First-principles data

formula, space group, method, interband ε_2 at 3 eV, interband ε_2 at 5 eV
Ti2NiIrCu2Al2, P-4m2, r2SCAN, 14, 11